Simulation summary

Q: What does PET-MAD-S 1.6 (machine-learned potential) give for Sc6Te2Se in C2/m?
A: The incompressibility is 69 GPa.